Simulation summary

At the HSE06 with spin-orbit coupling level, PbYBiZrO6 [No. 1] shows a single-axis share of the spin texture at the conduction band minimum in HSE06 of 58 %, a CBM spin splitting (HSE06) of 7 meV, an energy gap Eg from the HSE06 hybrid functional with spin–orbit interaction of 2.92 eV, a valence-band-edge spin splitting calculated with HSE06 of 23 meV, a CBM k-linear spin-splitting strength (HSE06+SOC) of 0.27 eV Å and an overall weight of one spin axis in the CB-edge spin texture with the HSE06 hybrid functional of 58 %.

According to HSE06 with spin-orbit coupling, BiZn(OH)Te2·5H2O [Cm] has a single-axis share of the spin texture at the conduction band minimum in HSE06 of 57 %, a CBM spin splitting (HSE06) of 76 meV, an energy gap Eg from the HSE06 hybrid functional with spin–orbit interaction of 0.71 eV, a valence-band-edge spin splitting calculated with HSE06 of 186 meV, a CBM k-linear spin-splitting strength (HSE06+SOC) of 1.32 eV Å and an overall weight of one spin axis in the CB-edge spin texture with the HSE06 hybrid functional of 57 %.

At the HSE06 with spin-orbit coupling level, Pb3BiAuS5 [Cm] shows a single-axis share of the spin texture at the conduction band minimum in HSE06 of 77 %, a CBM spin splitting (HSE06) of 23 meV, an energy gap Eg from the HSE06 hybrid functional with spin–orbit interaction of 0.98 eV, a single-axis spin fraction at the valence band edge in HSE06 of 68 %, a valence-band-edge spin splitting calculated with HSE06 of 22 meV and a linear spin-splitting coefficient at the valence band maximum (HSE06) of 0.19 eV Å.